At the MS2 level, hexagonal SbCu (P63/mmc, hexagonal) shows a volume of 19 Å³/atom.
According to SCAN+rVV10, RhCu2Al (P4mm) has an energy of formation of -0.5 eV/atom.